- reaction MoI4(g) + Si3H8(g) → MoSi2(s) + SiI4(g) + 4 H2(g): ωB97M-V with measured sublimation enthalpies and rev-vdW-DF2's formation energy of the solid (remark: this method missed its lab check) reaction enthalpy at 298 K -4.88 eV